Calculated properties

* gas-phase reaction CH2CHCHCH2 → CH2CCCH2 + H2: ωB97M-V//PBE0-D3(BJ) (remark: not checked against measurements) ΔrH(298 K) 213.1 kJ mol⁻¹
* gas-phase reaction BH2N(C(CH3)(NCH(CH3)2))(CH(CH3)2) → BH2N(C(CH3)(NCHCH3))(CH(CH3)2) + CH3: r2SCAN+rVV10//PBE0-D3(BJ) (remark: not checked against measurements) ΔrH(298 K) 283.3 kJ mol⁻¹
* gas-phase reaction MoO2Cl2 + NH3 → MoO2Cl(NH2) + HCl: ωB97M-V//PBE0-D3(BJ) (remark: not checked against measurements) ΔH_rxn at 298 K 38.9 kJ mol⁻¹, ΔGr at 298 K and 1 bar 39 kJ mol⁻¹, ΔGr at 500 K and 1 bar 38 kJ mol⁻¹, ΔGr at 700 K and 1 bar 37 kJ mol⁻¹
* Si(CH3)3(N(CH3)2) + SiH2Cl2 → SiCl(CH3)2(N(CH3)2) + SiH2ClCH3 (gas phase, ligand exchange): r2SCAN-D4//ωB97X-D3(BJ) (remark: not checked against measurements) ΔrH(298 K) -35.6 kJ mol⁻¹